Calculated properties

crystal	symmetry	case	method	remark	result
Be5Cd3S4Se4	P3m1	12 GPa	r²SCAN	-	volume 17 A^3/atom
NaBaZnBi	F-43m	-	r²SCAN	-	computed minimum direct band gap 0.916 eV
C5FeO5	C2/c	at 3 GPa	r²SCAN+D3(BJ)	doubtful: two programs disagree under rVV10	me* 3.47 m₀
GeSeS	P2/m	-	r²SCAN	-	mean distance d_avg of the 6 nearest atoms from the Ge site 2.785 angstrom